{"formula": "α-cristobalite SiO2(101) with 4.9 OCH3 per nm²", "case": "etch step (*O)3Si(OCH3) + H2O(g) → (*O)2Si(OCH3)(OH) + *OH (H2O breaking the Si-O back bond), 1.63 nm² cell", "xc": "r²SCAN+rVV10", "remark": "not checked against measurements", "E_ads of the reactant (negative if bound) [eV]": -0.49, "energy of reaction (infinitely separated reactants to product) [eV]": 0.17, "reaction energy from separated reactants to product at the most favorable site found [eV]": 0.01}